Calculated properties

| formula | symmetry | theory | result |
|---|---|---|---|
| Na2ScMnSe4 | P2/m | M06-SX | total magnetic moment per atom 0.50 μB/atom |
| Ta2Au3 | P4/nmm | r2SCAN | enthalpy of formation -0.03 eV/atom |